[rev-vdW-DF2] bilayer of SnSSe (S-Sn-Se from the bottom) in AbC AcB stacking, stacking notation starts at the bottom, capitals mark anions (remark: not checked against measurements; sensitive to the choice of valence shells): interlayer spacing between the facing atomic planes = 2.965 Å
[r2SCAN+rVV10] bilayer GaSe-structure Ga₂SSe in AbbA BccB stacking with Se faces meeting at the interface (S-Ga-Ga-Se below, Se-Ga-Ga-S above), stacking notation starts at the bottom, capitals mark anions (remark: not checked against measurements): interlayer spacing between the facing atomic planes = 3.341 Å, electrostatic potential step (vacuum above minus below) = -17.1 mV, interlayer shear mode of rigid layers = 13.4 cm-1, interlayer breathing mode of rigid layers = 26.2 cm-1, mean electrostatic potential at the upper layer's atoms minus the lower's = -17.2 mV, electron transfer from the lower layer to the upper = 0.57 ×10¹² cm⁻²